Computed values

BaCu4Se3 [R-3m] / DFT (r2SCAN) / formation energy from the elements -0.61 eV per atom
trigonal Ta2N [P-31m], (21-31)-oriented surface / DFT (r2SCAN) / surface formation energy 2.82 J m-2